First-principles data

Ba2MoO5 (Pna21) by a fit to the RPA's screening (on r²SCAN's bands) => inverse range of the screening 1.39 Å⁻¹